Calculated properties

Ge(110) with a monolayer of H (one on each outermost Ge atom), etch step (*Ge)(*GeH)GeCl2 + HCl(g) → (*GeH)GeCl3 + *GeH (HCl breaking the Ge-Ge back bond; once the site has reacted with 1 HCl), 1.36 nm² cell; HSE06-D3(BJ)//r2SCAN+rVV10 (remark: its k-points omit Γ, so the gap may be too wide; the group breaks off before the etchant binds); calculated HOMO–LUMO gap of the thin slab at the transition state, including surface states 0.80 eV
Cl-terminated α-cristobalite SiO2(101) (4.9 Cl nm⁻²), etch step (*O)3SiCl + HF(g) + NH3(g) → (*O)2SiClF + *OH + NH3(g) (HF breaking the Si-O back bond, with NH3 as the proton's relay), 1.63 nm² cell; HSE06-D3(BJ)//r2SCAN+rVV10; calculated E_gap (thin slab, incl. surface states, before reaction) 7.76 eV; pre-reaction highest occupied energy level of the slab with respect to vacuum -9.28 eV; pre-reaction lowest unoccupied energy level of the slab with respect to vacuum -1.51 eV; calculated E_g (thin slab with surface states, after the step, any gaseous product desorbed) 7.59 eV; vacuum-referenced energy of the slab's highest occupied state after reaction and desorption of any volatile product -9.10 eV; lowest unoccupied eigenvalue of the reacted slab, referenced to the vacuum level, with no gas-phase products present -1.51 eV
β-Si3N4(0001) with 6.0 × 10¹⁴ NH2/cm² and 6.0 × 10¹⁴ NH/cm², etch step (*N)2(*NH)SiCl + Cl2(g) → (*N)(*NH)SiCl2 + *NCl (Cl2 breaking the Si-N back bond (to *N)), 1.50 nm² cell; r2SCAN+rVV10; calculated E_gap (thin slab, incl. surface states, before reaction) 3.91 eV; calculated electronic gap of the thin slab model with surface-bound products, counting surface states 3.28 eV
Si(100)-(2×1), with one F on each dimer atom, etch step (*Si)2(*SiF)SiF + F2(g) → (*Si)2SiF2 + *SiF2 (F2 breaking the Si-Si dimer bond; doped with P; P in place of a subsurface Si, two bonds from the site), 1.18 nm² cell; r2SCAN+rVV10 (remark: a state is metallic, and so sensitive to the k-mesh; its k-points omit Γ, so the gap may be too wide); calculated E_gap (thin slab, incl. surface states, before reaction) 0.00 eV
hydroxylated α-Al2O3(0001) slab carrying 15.3 bridging OH groups per square nanometre, reaction O-SiH2(NHtBu)* + H2O → O-SiH2(OH)* + tBuNH2 (co-reactant's ligand exchange; following O-H* + SiH2(NHtBu)2 → O-SiH2(NHtBu)* + tBuNH2; the grafted Si is bonded to one O of the surface), 1.37 nm² cell; HSE06-D3(BJ)//r2SCAN+rVV10; calculated energy gap of the unreacted thin slab including surface states 5.49 eV; vacuum-aligned highest occupied eigenvalue of the initial slab -6.22 eV; lowest unoccupied energy level of the starting slab with respect to vacuum -0.74 eV; calculated post-reaction bandgap of the thin slab with surface states included and any volatile product desorbed 5.97 eV; E_HOMO − E_vac of the slab after the reaction step with any gaseous product removed -6.92 eV; lowest unoccupied eigenvalue of the final-state slab (E_vac = 0, any gas-phase product removed) -0.95 eV